Simulation summary

At the r2SCAN level, ZnGa₂ (Fm3̄m) shows a density of states within about 0.2 eV of the Fermi energy of 0.317 states/eV per atom and a Fermi velocity averaged over the Fermi surface of 13.36 10⁵ m/s.
At the r2SCAN level, CdGa₂As₂ (Cmmm) (at a pressure of 6 GPa) (remark: doubtful) shows a density of states within about 0.2 eV of the Fermi energy of 0.349 states/eV per atom.
According to PBE, TiWC (P3m1) has a density of states within about 0.2 eV of the Fermi energy of 0.328 states/eV per atom, a Fermi velocity averaged over the Fermi surface of 2.192 10⁵ m/s, a direction-averaged ω_p of 1.639 eV, a free-carrier plasma energy in the ab plane of 1.538 eV, a ħω_p,c of 1.825 eV and an orientationally averaged ρλ figure of merit of 46.28 10⁻¹⁶ Ω m².
At the LAK level, VMoAs₂ (P3m1) shows a density of states within about 0.2 eV of the Fermi energy of 0.601 states/eV per atom.
At the PBEsol level, In (indium) (Im3̄m) shows a density of states within about 0.2 eV of the Fermi energy of 0.471 states/eV per atom, a Fermi velocity averaged over the Fermi surface of 14.90 10⁵ m/s, a stiffness matrix element C11 of 42.19 GPa, a stiffness matrix element C12 of 45.30 GPa and a stiffness matrix element C44 of 10.89 GPa.
At the r2SCAN level, Pb₂FeNbO₆ (P4/mmm) ((100) plane strained biaxially by +1.5%) shows a density of states within about 0.2 eV of the Fermi energy of 0.104 states/eV per atom, a degree of spin polarisation around E_F of -49.53 % and a maximum local spin moment of 4.061 μ_B. As measured, unstrained PbFe0.5Nb0.5O3 (alloy, rhombohedral perovskite, R3) has an ordered moment of 0.8 μB (polycrystal, for Fe, 77 K, neutron diffraction).
At the PBE level, PdCoGeSi (Pm) shows a density of states within about 0.2 eV of the Fermi energy of 0.323 states/eV per atom.
According to revPBE, PtCoO₂ delafossite (remark: doubtful) has a density of states within about 0.2 eV of the Fermi energy of 0.157 states/eV per atom and a Fermi velocity averaged over the Fermi surface of 6.437 10⁵ m/s.
At the LDA level, Ba₂HfRuO₆ (P4/mmm) ((001) plane strained biaxially by -1.6%) (remark: not the ground state) shows a density of states within about 0.2 eV of the Fermi energy of 0.431 states/eV per atom and a maximum local spin moment of 0.014 μ_B.
At the PW91 level, VMoZn₆ (P4/mmm) ((100) biaxial strain, ε_∥ = +2.4%, ε_⊥ = 0) shows a density of states within about 0.2 eV of the Fermi energy of 0.333 states/eV per atom.
At the PBEsol level, CaCuZrO₄ (I4mm) (remark: doubtful) shows a density of states within about 0.2 eV of the Fermi energy of 0.094 states/eV per atom.
At the r2SCAN level, La2FeAlO6 (P4/mmm) (at 20 GPa) shows a density of states within about 0.2 eV of the Fermi energy of 0.207 states/eV per atom and a degree of spin polarisation around E_F of -59.42 %.
According to PBE, Ti₂NF₂Cl (Pmmm) has a density of states within about 0.2 eV of the Fermi energy of 0.431 states/eV per atom.
According to WC, Ti₄CoAlN₂ (P6̄m2) (uniaxially strained by -1.5% along [0001]) has a density of states within about 0.2 eV of the Fermi energy of 0.717 states/eV per atom, an energy difference ΔE with respect to the unstrained lattice of 2.491 meV atom⁻¹ and a σ_uniaxial (tensile > 0) of -4.360 GPa.
At the PBE level, Li₃In (Fm3̄m) (with the lattice vectors of Li₃Hg) shows a density of states within about 0.2 eV of the Fermi energy of 0.380 states/eV per atom and a Fermi velocity averaged over the Fermi surface of 8.726 10⁵ m/s.
At the PBE level, Fe2CS (Pmc21) shows a density of states within about 0.2 eV of the Fermi energy of 0.445 states/eV per atom, a degree of spin polarisation around E_F of -8.65 % and a maximum local spin moment of 0.412 μ_B.